Computed values

When neutral Pt_Ge in PtScGe [Pnma, #62] (vs. pure elements, 24 atoms/cell) is calculated with SOGGA (remark: doubtful: it includes the strain energy of another functional's geometry), the energy of formation is 0.87 eV.

We ran PBEsol on neutral V_As (site 3 of 5) in Al7GaAs8 [Amm2, #38] (vs. pure elements, 64 atoms/cell) and found that its energy of formation is 3.99 eV.

We ran HSE06 on neutral V_Pt (next to 6 Cu and 6 Pt) in Cu2Pt3 [P4/m, #83] (supercell size: 30 atoms, chemical potential limit: Pt-rich) (remark: doubtful: it includes the strain energy of another functional's geometry) and found that its energy of formation is 1.40 eV.

When neutral W_Ta (site 2 of 3) in W3NbTa2 [Cmmm, #65] (vs. pure elements, 36 atoms/cell) is calculated with HSE06 (remark: doubtful: it includes the strain energy of another functional's geometry), the energy of formation is -0.08 eV.

When neutral V_Bi in BiSc4Se2 [P21/m, #11] (vs. pure elements, 28 atoms/cell) is calculated with PET-OMat-S (machine-learned potential), the energy of formation is 2.60 eV.

When neutral V_Al (next to 6 Al, 4 Ni and 4 Pt) in Al4Ni2PtRu [P4mm, #99] (vs. pure elements, 32 atoms/cell) is calculated with vdW-DF-cx (remark: doubtful: it includes the strain energy of another functional's geometry), the energy of formation is 2.10 eV.

When neutral V_S (2-fold site) in ThP2S6 [P42/m, #84] (vs. pure elements, 36 atoms/cell) is calculated with PBEsol, the energy of formation is 1.14 eV.

We ran r2SCAN on neutral H_i in Al3Ag5 [Cm, #8] (supercell size: 32 atoms, chemical potential limit: Ag-rich) and found that its energy of formation is 0.95 eV.

When neutral V_Pt (site 1 of 4) in GaPt9Hf2 [P4/mmm, #123] (vs. pure elements, 24 atoms/cell) is calculated with PBEsol, the energy of formation is 1.55 eV.

When neutral Ba_i in Al4SrBaO8 [P-31m, #162] (vs. pure elements, 42 atoms/cell) is calculated with MACE-MPA-0 (machine-learned potential), the energy of formation is 2.87 eV.

When neutral V_Np in NpH3 [P-3m1, #164] (supercell size: 48 atoms, chemical potential limit: H-rich) is calculated with HSE06 (remark: doubtful: it includes the strain energy of another functional's geometry), the energy of formation is 1.86 eV.

When neutral O_i in AlPd14Nb [P4/mmm, #123] (vs. pure elements, 32 atoms/cell) is calculated with r2SCAN, the energy of formation is -0.27 eV.